Calculated properties

According to r2SCAN+rVV10, the band of the C-C stretch of CH bonded to two C and Ru (mixed with the skeletal bend at CH bonded to two C and Ru; C-C stretch of CH2 bonded to two C; the lower in wavenumber of 2 such; one mode per cell) at the reacting site after the step Ru(chd)(CO)3 → Ru(chd)(CO)2* + CO (chd = 1,3-cyclohexadiene) on β-Si3N4(0001) with 6.0 NH2/nm² and 6.0 NH/nm² (1.5 nm² supercell) (remark: the product may have lower forms) has a mean length of the stretching bonds of 1.427 Å, a Cartesian force constant between the bond's two atoms (along the bond) of 28.9 eV/Å² and a share of the named motion in the band of 33 %.